K₂NaGaP₂ (potassium sodium gallium phosphide) (Ibam), uniaxial [010] strain of +3%, laterally clamped by PBE+D4 (remark: doubtful) => hole conductivity effective mass (directional harmonic mean) 0.496 m0